Calculated properties

r2SCAN+rVV10 run on orthorhombic SbAsS3 (Pnma), (101)-oriented surface, S-terminated, with S beneath finished: tensile surface stress averaged over directions = 0.2 N/m
DFT-HSE06 run on zinc-blende GaAs (F-43m), B on Ga's site next to N on As's site (remark: shallow levels aren't counted) finished: highest stable charge = 0 e
r2SCAN+rVV10 with HSE06 band edges run on orthorhombic PtOF2 (Pca2_1), V_{O} (remark: further charges may be stable) finished: unpaired electrons (charge 0) = 0.00, unpaired electrons (charge -1) = 1
DFT-r2SCAN run on brookite (TiO2) finished: energy above hull = 0.0 meV/atom, cohesive energy = 6.78 eV/atom, density = 4.12 g/cm³ [measured: density 4 g/cm³ (brookite, arkansite variety, rounded value); TiO2 (phase not stated): cohesive energy 1913 kJ/mol (standard enthalpy of atomisation at 298 K)]